Computed values

Formula	Space group	Case	Theory	Remark	Isotropic ¹⁷O hyperfine coupling a [MHz]	Axial ¹⁷O hyperfine coupling b (A∥ = a + 2b) [MHz]
theta-alumina	C2/m, #12	F_O–N_O complex, charge -1, spin 1/2, on the O site with 3 Al at a mean 1.83 Å and the O site with 4 Al at a mean 1.93 Å, about C1 symmetry, nucleus: O with 4 Al at 1.80 to 1.98 Å, 1.8 Å from the atom with the most spin	r2SCAN on HSE06 geometries	this charge is never the stable one; in a test radical the isotropic part was over 25% off the all-electron value	-74.3	-4.74
monoclinic HfO2	P21/c	Ca on Hf's site next to S on O's site, charge +1, spin 1/2, on the O site with 3 Hf at a mean 2.08 Å, about C1 symmetry, nucleus: O with 1 S at 2.09 Å and 3 Hf at 2.15 to 2.20 Å, 2.09 Å from the atom with the most spin	r2SCAN on HSE06 geometries	this charge is never the stable one; in a test radical the isotropic part was over 25% off the all-electron value	-64.5	-38.5